Simulation summary

Within DFT (LDA), a nanosheet of tetragonal SnO (2 layers) is found to have a VBM depth below vacuum of 4.77 eV. When SnO (P4/nmm) is measured, the ionisation energy is 4.65 eV (film, p-type, measured in air, photoelectron spectroscopy in air).
The (001) surface of Ca2CuO3 (space group Immm) (18.1 Å film) was studied in MACE-MPA-0 (machine-learned potential), where its γ_surf equals 0.73 J/m2.
Within DFT (LDA), a nanosheet of Bi1 Se4 Ta1 (space group Cm) (2 layers) is found to have a work function Φ of 5.72 eV.
the As2 Ru2 Sr1(100) surface (space group I4/mmm) (6.2 Å film) was studied in r2SCAN+SOC, where its near-Fermi-level density of states (DOS, window half-width ≈ 0.2 eV) equals 0.507 states/eV per atom.
Within DFT-PBEsol, Fe3CoB4 (space group Amm2) is found to have a near-Fermi-level density of states (DOS, window half-width ≈ 0.4 eV) of 0.753 states/eV per atom, a spin polarization near the Fermi level of -42.47 % and a maximum site-projected spin moment of 1.006 μ_B.
the hcp Cu(0001) surface (space group P6₃/mmc) (8.3 Å film) was studied in EAM (force field), where its γ_surf equals 1.17 J/m2. In the lab, Cu (Fm-3m) shows a mean surface energy of 1.725 J/m².
the pyrite-type SnO₂(001) surface (space group Pa3̄) (7.8 Å film) was studied in DFT-PBEsol, where its electron affinity (EA) equals 6.79 eV. In experiments on SnO2 (P42/mnm), the electron affinity is 4.5 eV.
Ba2CaPbO (space group P4/mmm) was studied in SCAN (remark: doubtful: it includes the strain energy of another functional's geometry), where its mixing energy relative to Ba₃PbO and Ca₃PbO in the Pm3̄m structure equals 76.93 meV per atom.
Al1 Co2 In1 Sb2 Zr12 (space group P6̄) was studied in MACE-MPA-0 (machine-learned potential), where its bulk elastic modulus equals 108 GPa.
Within DFT-PBE, the Ge1 Ni1 Pd1 Si1(001) surface (space group P2₁/m) (6.0 Å film) is found to have a work function Φ of 4.49 eV.
the Al1 As3 Ga1 In1(112̄0) surface (space group P3m1) (6.2 Å film) was studied in HSEsol, where its calculated band gap equals 0.87 eV.
A neutral sulfur-on-selenium antisite defect in Hf2 S3 Se1 (space group P3m1) (24-atom cell, from the pure elements) was studied in DFT-PBE (remark: doubtful: it includes the strain energy of another functional's geometry), where its defect formation enthalpy ΔHf equals -0.36 eV.
A nanosheet of Mo1 S8 W3 was studied in DFT-PBEsol, where its electron affinity (EA) equals 3.96 eV.
the In1 Sb1(001) surface (space group Pa3̄) (11.9 Å film) was studied in DFT-r2SCAN, where its VBM depth below vacuum equals 4.58 eV. Measurements on In1 Sb1 (F-43m) find an ionisation energy of 4.8 eV (photoemission threshold).
An antimony dopant on a sulfur site in a sheet of Mo1 S2 (7.14% Sb) was studied in HSE03, where its calculated widest gap in the density of states around EF equals 1.764 eV, its calculated occupied-unoccupied gap equals 0.000 eV, its M_tot per cell equals 1 μ_B and its maximum site-projected spin moment equals 0.165 μ_B.
Within WC, NaCl-type MgSe is found to have a volume of 20.8 A^3/atom.
Within PET-OMat-S (machine-learned potential), a lanthanum dopant on a zirconium site in Mg2 O4 Zr1 (space group Imma) (1 in 4) is found to have an energy of substitution of 3.74 eV.
Within PBE+D3(BJ), the Al4 Li5(101̄0) surface (space group P3̄m1) (3.8 Å film) is found to have a work function Φ of 2.46 eV.
the Cd1 S1 Se1 Zn1(112̄0) surface (space group P3m1) (6.2 Å film) was studied in PBE0@PBE, where its VBM depth below vacuum equals 7.07 eV.
A sheet of WMo2S2Se4 (space group Cm) (1 layer) was studied in HSE06@PBE, where its electron affinity (EA) equals 3.34 eV.
Within DFT-HSE06, the rock-salt SrO(001) surface (space group Fm3̄m) (7.8 Å film) is found to have a calculated band gap of 3.34 eV. As measured, bulk SrO (Fm-3m) has a band gap of 5.7 eV.
Within DFT-PBEsol, a neutral arsenic-on-phosphorus antisite defect in As1 Ca1 Fe2 P1 (space group I4mm) (25-atom cell) is found to have a near-Fermi-level density of states (DOS, window half-width ≈ 0.4 eV) of 0.561 states/eV per atom.
Within PBE+D3, Al1 Li2 Sn1 Sr2 (space group P6₃mc) is found to have a near-Fermi-level density of states (DOS, window half-width ≈ 0.4 eV) of 0.422 states/eV per atom.
Within DFT-PBE, Hf1 Ti3 (space group Imm2) is found to have a near-Fermi-level density of states (DOS, window half-width ≈ 0.4 eV) of 1.242 states/eV per atom, a polarization-averaged intraband plasma energy of 3.673 eV, a (ρλ)_avg over directions of 12.57 10⁻¹⁶ Ω m² and an enthalpy of mixing ΔH_mix with respect to pure P63/mmc hafnium and P63/mmc titanium of 34.39 meV per atom.